Within SevenNet-l3i5 (machine-learned potential), Ru4Zn2AlGe [P4/mmm] is found to have a wavenumber of the lowest-lying optical phonon at the Brillouin zone centre (negative if imaginary) of 55.43 cm^-1.
Within DFT (PBEsol), ordered Hf0.5Zr0.5O2 [P-4m2] (1:1 superlattice) is found to have a highest phonon frequency at q = 0 for the cell used in the calculation of 649.2 cm^-1.
Within DFT (PBEsol), LaSF [Pnma] (remark: without LO-TO splitting) is found to have an ω_max(Γ) of 325 cm^-1.
Within DFT (r2SCAN), NaSc2NbO6 [R3] (remark: doubtful: two programs disagree under PBEsol) is found to have an average electron effective mass of 2.63 m_0.
Ca3BeN2O [P4/mmm] was studied in DFT (r2SCAN), where its directionally averaged hole effective mass (harmonic mean) equals 0.753 m_0.
TiPtPd2 [Cmcm] (on the lattice of TiPtNi2) was studied in DFT (r2SCAN), where its λep equals 0.203 and its electron mean free path (EMFP) at 300 K equals 43.22 nm.
NiGa2Se4 [I-42m] was studied in MGGAC, where its net spin moment equals 0.00 μB per atom.
Within DFT (PBEsol), Sc2RuCo [Fm-3m] (remark: doubtful: the average over energy may be far from the value at the Fermi level itself, and can even change the other way) is found to have an electronic density of states near the Fermi level (within about 0.2 eV) of 0.606 states/eV per atom.